DFT results

Sn diffusion along the Rh(111)/O-terminated α-quartz SiO2(0001) coincidence interface, 13:4 heterointerface supercell, azimuthal angle 13.9°, misfit strain of -1.5% and -1.5% accommodated in SiO2 by DFT (PBEsol) (remark: the same calculation in r2SCAN missed its lab check; an idealized interface; metastable, as the host can rebuild around the defect) → excess energy of interstitial or interstitialcy Sn over the most favorable Sn state there 0.97 eV